The reaction F* + MoO2Cl2 → MoO2FCl2* (bound by one of its O in the place of that F) on TiN(111), with a full layer of F in the places of the next N (0.93 nm² cell, gas at 10 Pa) was studied in transition-state theory on r2SCAN+rVV10 (remark: this method missed its lab check on sticking probabilities; a higher saddle may lie on the way; includes a rearrangement of the surface; the saddle may be that of another motion), where its k_B T² d ln k/dT for the reaction from the adsorbed state at 250 °C equals 0.02 eV, its log₁₀ of the Arrhenius prefactor for the surface reaction starting from the adsorbed state, in s⁻¹, at 250 °C equals 13.0, its log10[k(250 °C)/s⁻¹] for the adsorbed precursor state reacting equals 12.8 and its log10(r_fwd / s⁻¹) per site at 250 °C, reverse reaction neglected equals 4.2.

The reaction Hf(NMe2)4 → HfC8H24N4(H)* (in which the surface's O-H bond parts, with what it took from the surface in brackets; Hf(NMe2)4 = tetrakis(dimethylamido)hafnium) at a full inhibitor layer of pinacolborane (bound by HBpin + H* → BC6H12O2* + H2; 3.3 per nm²) on amorphous HfO2 surface bearing 6.7 OH groups per nm² (1.19 nm² supercell, gas pressure 10 Pa) was studied in transition-state theory on rev-vdW-DF2//r2SCAN+rVV10 (remark: not checked against measurements; a higher saddle may lie on the way; one patch of a glass that a learned potential made; with estimated vibrations), where its k_B T² d ln k/dT for the reaction from the adsorbed state at 250 °C equals 3.50 eV, its log10[k(250 °C)/s⁻¹] for the adsorbed precursor state reacting equals -23.8, its log10(k_rev/s⁻¹) at 250 °C equals 4.0 and its log10(r_fwd / s⁻¹) per site at 250 °C, reverse reaction neglected equals -34.1.

Within transition-state theory on optB88-vdW//r2SCAN+rVV10, the reaction Hf(NMe2)4 → C8H23HfN4* + H* (by C-H scission; Hf(NMe2)4 = tetrakis(dimethylamido)hafnium) at a full inhibitor layer of aniline (bound by aniline → C6H6N* + ½ H2; 3.7 per nm²) on bare Cu(110) surface (1.08 nm² supercell, gas pressure 10 Pa) (remark: not checked against measurements; with estimated vibrations) is found to have a k_B T² d ln k/dT for the reaction from the adsorbed state at 250 °C of 1.26 eV, a log10[k(250 °C)/s⁻¹] for the adsorbed precursor state reacting of -2.3, a log10(k_rev/s⁻¹) at 250 °C of 8.4 and a decadic logarithm of the reaction probability per incident molecule at 250 °C of -12.6.

The reaction Co(C5H5)* + H2 → CoH* + CpH on methylated amorphous SiO2 (a model of SiOCH), with 2.8 Si-CH3 and 1.4 OH per nm², carrying the product of O-H* + CoCp2 → O-Co(C5H5)* + CpH (1.45 nm² supercell, gas pressure 10 Pa) was studied in transition-state theory on rev-vdW-DF2//r2SCAN+rVV10 (remark: not checked against measurements; a spin crossing wasn't calculated; one patch of a glass that a learned potential made; the precursor's own reaction is doubtful; the slab may have a lower form), where its k_B T² d ln k/dT for the reaction from the adsorbed state at 250 °C equals 0.64 eV, its log10[k(250 °C)/s⁻¹] for the adsorbed precursor state reacting equals 5.9, its log10(k_rev/s⁻¹) at 250 °C equals 12.4 and its log10(r_fwd / s⁻¹) per site at 250 °C, reverse reaction neglected equals 1.2.

Within transition-state theory on rev-vdW-DF2//r2SCAN+rVV10, the reaction C6H5* + H2 → C6H6 + H* at a full inhibitor layer of C6H6 (bound by C6H6 → C6H5* + ½ H2; 2.7 per nm²) on bare W(110) surface (1.48 nm² supercell, gas pressure 10 Pa) (remark: r2SCAN+rVV10 missed its lab check on layers' densities and losses; a lower path may exist; the saddle may be that of another motion) is found to have a k_B T² d ln k/dT for the reaction from the adsorbed state at 250 °C of 0.54 eV, a log10[k(250 °C)/s⁻¹] for the adsorbed precursor state reacting of 6.0, a log10(k_rev/s⁻¹) at 250 °C of 0.5 and a decadic logarithm of the reaction probability per incident molecule at 250 °C of -11.1.